Computed values

| Formula | Symmetry | Case | lab value | Theory | Result |
|---|---|---|---|---|---|
| Y$_3$VO$_6$ | Ibca, orthorhombic | - | - | r²SCAN | formation energy -3.49 eV per atom |
| Cu$_2$Al$_2$Te$_3$S | C2, monoclinic | (110) slab | - | r2SCAN+rVV10 | surface energy 0.53 J/m² |
| HgPb$_7$ | Fm$\bar{3}$m, cubic | - | - | r²SCAN | bulk modulus 44 GPa |
| ScHf | P-6m2 | - | - | r²SCAN | spin polarisation of the current, negative for the minority spin -17 %; lowest plasma frequency of any direction 3.44 eV; highest plasma frequency of any direction 3.50 eV; resistivity times mean free path 13.5 10⁻¹⁶ Ω m²; resistivity times mean free path, along the best axis 12.8 10⁻¹⁶ Ω m²; resistivity times mean free path, along the worst axis 13.9 10⁻¹⁶ Ω m² |
| NiNbO3 | P-1 | - | - | r2SCAN+U | density 6.07 g/cm³; energy above competing phases 204 meV/atom |
| chalcopyrite CdSiAs$_2$ | I$\bar{4}$2d, tetragonal | - | band gap = 1.55 eV (chalcopyrite, 298 K, direct) | DD-r2SCANH with spin-orbit coupling | computed band gap 1.54 eV |
| ZnAlON | Pmc2$_1$, orthorhombic | - | - | HSE | lattice thermal conductivity in its best direction at 300 K by the Boltzmann equation in HSE06 29.93 W/(m K) |
| Mg$_2$PtSi | P6$_3$/mmc, hexagonal | (0001) slab | - | r²SCAN | surface energy 0.90 J/m² |